r²SCAN+rVV10 gives BL CrGeTe3 a normal stiffness per unit area of 42.6 GPa/nm, an interlayer sliding stiffness of 13.2 GPa/nm and a vertical gap between the layers' outermost atomic centres of 3.508 Å.

r²SCAN+rVV10 predicts that BL NbO2I (remark: this method failed a lab check: normal stiffness) has a normal stiffness per unit area of 40.9 GPa/nm.

r²SCAN+rVV10 gives BL AcTe3 a normal stiffness per unit area of 43.1 GPa/nm, an interlayer sliding stiffness of 11.7 GPa/nm and a vertical gap between the layers' outermost atomic centres of 3.758 Å.

r²SCAN+rVV10 gives BL RhSe a normal stiffness per unit area of 75.2 GPa/nm, an interlayer sliding stiffness of 40.5 GPa/nm and a vertical gap between the layers' outermost atomic centres of 2.146 Å.

r²SCAN+rVV10 predicts that BL CuC3NH4I (remark: this method failed a lab check: normal stiffness) has a normal stiffness per unit area of 33.0 GPa/nm.

r²SCAN+rVV10 gives BL AlO(OH) (remark: this method failed a lab check: normal stiffness) a normal stiffness per unit area of 243.3 GPa/nm.

r²SCAN+rVV10 predicts that BL PdTe2 has a normal stiffness per unit area of 121.2 GPa/nm, an interlayer sliding stiffness of 48.1 GPa/nm and a vertical gap between the layers' outermost atomic centres of 2.514 Å.

r²SCAN+rVV10 predicts that BL Ta3TeI7 (remark: this method failed a lab check: normal stiffness) has a normal stiffness per unit area of 46.3 GPa/nm.